the aqueous cleavage of the Ta-O bond of TaO(OH)2-OTaO(OH)2 (a cluster model of Ta2O5) by NH2OH (by its O), 3 further explicit waters, etchant at 1 mol/L, an alternative to the lowest path found, a path on which the metal first binds the new group by LC-ωPBE-D3(BJ)/SMD//B3LYP-D4 (remark: this method missed its lab check; the metal has fewer neighbors than in many solids, so may react far more easily than its film; the metal may hold too few waters; ωB97M-V's barriers on metals are below measured ones; forms with a further bridge, which can be much lower, were left out) → activation free energy at 25 °C (largest rise from the reactants or any earlier minimum) 58.8 kJ mol⁻¹
dissociation of CH3C(CH3)NH* into CH3C(CH3)N* and H* on Si-terminated hexagonal MoSi2(10-11) by optB88-vdW//rev-vdW-DF2 (remark: the same calculation in rev-vdW-DF2 missed its lab check) → intrinsic activation energy of the surface step, from the adsorbed reactant 1.16 eV, transition-state energy referenced to the vapour-phase reactant -0.78 eV
pristine (110) facet of Mo, ordered monolayer of the sulfonic acid C4H10O3S (R-SO3H → RSO3* + ½ H2, R = butyl), 4.09 molecules/nm², 2 per cell by rev-vdW-DF2 (remark: not checked against measurements) → reaction energy per molecule relative to the uncoated surface and gas-phase molecules (negative = favorable) -2.77 eV, area-normalized reaction energy with respect to the uncoated substrate and the vapor (negative values favorable) -11.3 eV/nm², work function of the bare surface 4.84 eV
amorphous Ta2O5 with 4.7 OH/nm², reaction O-HfCl3* + H2O → O-HfCl2(OH)* + HCl (co-reactant's ligand exchange; following O-H* + HfCl4 → O-HfCl3* + HCl; the grafted Hf is bonded to two O and one OH of the surface), 1.27 nm² surface cell by RPBE//r2SCAN+rVV10 (remark: r2SCAN+rVV10 missed its lab check on barriers; a lower path may exist; one patch of a glass that a learned potential made; other bonds change too; the barrier may be largely the molecule's release from another site) → activation barrier from the adsorbed state 0.59 eV, apparent barrier referenced to separated reactants 0.22 eV, reverse barrier from an intermediate 0.62 eV, overall reaction barrier, maximum energy rise from any state to a subsequent state, including product desorption 0.66 eV
α-AlF3 (01-12) surface with one additional AlF3 unit on it, reaction Al(PMe3)* + 3 F* → AlF3(PMe3)(g) at the added Al atom (originally bonded to 5 F), 1.92 nm² surface cell by r2SCAN+rVV10 (remark: not checked against measurements; a state may be metastable) → etch product desorption energy 2.83 eV
α-cristobalite SiO2(101) surface with a single-silanol density of 4.9 nm⁻², MoO2Cl2 adsorbed on a full inhibitor layer of (dimethylamino)trimethylsilane (bound by SiMe3(NMe2) + H* → SiC3H9* + C2H7N; 2.5 per nm²), less one molecule per cell,, supercell area 1.63 nm², p_gas = 10 Pa by transition-state theory on ωB97M-V//r2SCAN+rVV10 (remark: not checked against measurements; with estimated vibrations) → log₁₀ of the equilibrium fractional surface coverage of the undissociated molecule at 400 °C, reactions excluded -8.5
two-atom system of uncharged Se and Hf in free space, zero of energy at infinitely separated atoms, lowest electronic state obtained by scalar-relativistic MP2 (remark: not checked against measurements) → two-body interaction energy at 0.35 Å separation 8433.7 eV, two-body interaction energy at 0.6 Å separation 1529.6 eV, two-body interaction energy at 0.7 Å separation 841.8 eV, two-body interaction energy at 0.8 Å separation 494.7 eV, two-body interaction energy at 0.9 Å separation 304.9 eV
cubic boron monoarsenide, Sb-for-B substitution (Sb_B) by DFT-HSE06 → double donor level (+/2+) above Ev 0.99 eV, double donor level (+/2+) below Ec 0.84 eV, donor level (0/+) above Ev 1.42 eV, donor level (0/+) below Ec 0.41 eV
first transition state in the aqueous cleavage of the Si-H bond of Si(OH)3-H by F⁻, 3 further explicit waters, etchant at 1 mol/L, associative path; at this point: Si-F forms by ωB97M-V/SMD//B3LYP-D4 → WBI(Si–H_leaving) 0.82, central Si atomic charge (IAO) 1.66 e, IAO charge on the leaving H -0.25 e, Wiberg index of the developing Si···F bond 0.20
non-crystalline In–Ga–Zn oxide with [In]:[Ga]:[Zn] = 3:1:2, O atom (bonded to 2 In and 2 Zn; 3.52 Å from the defect) at an O vacancy holding one H (charge -1; as H on metal; the missing O was bonded to 3 In; nearest metals In at 1.5 Å, In at 2.2 Å, Ga at 2.5 Å, In at 2.7 Å and In at 3.5 Å) by DFT-r2SCAN (remark: not checked against measurements; a learned potential made the glass; it may ionize in a larger cell; metals trap two of the electrons, and in HSE06 such forms are almost never as stable as charge +1; includes a lasting rearrangement of the glass; without the cell's charged background, about 0.2 eV higher per unit of positive charge; with the core hole its sign may differ) → initial-state O 1s core-level binding energy shift relative to the O average in the defect-free film -0.06 eV, ΔEB(O 1s, initial state) with respect to the same site in the defect-free cell -0.03 eV
Si3N4 on polar-face Al0.25Ga0.75N, Si atom (bonded to 3 N at 1.76 to 1.82 Å; 1.6 Å from the defect's centre; 3.8 Å into the amorphous Si3N4 from the interface at the metal face (0001) of Al0.25Ga0.75N) at an N vacancy (charge -1; 3.4 Å into the amorphous Si3N4 from the interface at the metal face (0001) of Al0.25Ga0.75N) in a stack by HSE06 ΔSCF (remark: atoms' shifts narrowly missed their lab check; one small model of the interface; the frozen core made Si's shifts 12% too large in test molecules) → Si 2p chemical shift from the average binding energy in the bulk-like region of the amorphous Si3N4 in the absence of the defect -2.23 eV
cubic zirconium trialuminide (Al3Zr) (Pm-3m), off-stoichiometric, +0.2 at.% Zr by r2SCAN + dilute-defect thermodynamics (remark: this method missed its lab check on diffusion in compounds) → Q_eff (E_f + Em) for diffusion via Al vacancies at 300 °C 1.40 eV, Q_eff (E_f + Em) for diffusion via Zr vacancies at 300 °C 5.08 eV, apparent diffusion activation energy at 300 °C, Al antisite–vacancy complex mechanism, formation plus migration 7.79 eV, apparent diffusion activation energy at 300 °C, Zr antisite–vacancy complex mechanism, formation plus migration 1.46 eV, Ea = E_f + Em for diffusion by the Al interstitial mechanism at 300 °C, effective value 3.69 eV, Ea = E_f + Em for diffusion by the Zr interstitial mechanism at 300 °C, effective value 4.68 eV